First-principles data

PBEsol predicts that C substituting for P in Ca2Cu4Si3P (space group P4mm) (1 in 4) has a density of states N(E) averaged over approximately EF ± 0.4 eV of 0.275 states/eV per atom.
HSE06 gives TiMoCN (space group P63mc) a density of states N(E) averaged over approximately EF ± 0.4 eV of 0.231 states/eV per atom, a spin polarisation near the Fermi level of -1.59 % and a max. atomic spin moment ms of 0.560 μB.
r2SCAN gives neutral Si_Au in Mn4AuSiC2 (space group P-6m2) (32-atom supercell) a density of states N(E) averaged over approximately EF ± 0.4 eV of 0.488 states/eV per atom, a spin polarisation near the Fermi level of -35.39 %, a M_tot per cell of 39.59 μB and a max. atomic spin moment ms of 2.680 μB.
HSEsol predicts that neutral V_In (site 1 of 3) in Mg2In5Bi (space group Pbam) (32-atom supercell) has a density of states N(E) averaged over approximately EF ± 0.4 eV of 0.404 states/eV per atom.
HSE06 gives MgAu8Al2 (space group P-1) a density of states N(E) averaged over approximately EF ± 0.4 eV of 0.205 states/eV per atom.
HSE06 gives Au_In in MgAgCuIn (space group F-43m) (1/8 substitution) a density of states N(E) averaged over approximately EF ± 0.4 eV of 0.182 states/eV per atom.
HSE06 predicts that a neutral V-on-Ga antisite in VRh2Ga (space group P4/mmm) (32-atom cell) has a density of states N(E) averaged over approximately EF ± 0.4 eV of 0.485 states/eV per atom.
WC predicts that Ru_Ti in cubic titanium trialuminide (Ru doping level: 25%) has a density of states N(E) averaged over approximately EF ± 0.4 eV of 0.522 states/eV per atom.